Calculations on tungsten sulfide selenide (C2/m) (C2/m-type order, 55% pairs of dissimilar atoms) with BEEF-vdW (remark: doubtful: it includes the strain energy of another functional's geometry) yield a ΔE relative to the C2/m ordered structure (65% unlike pairs) of 2.229 meV atom⁻¹.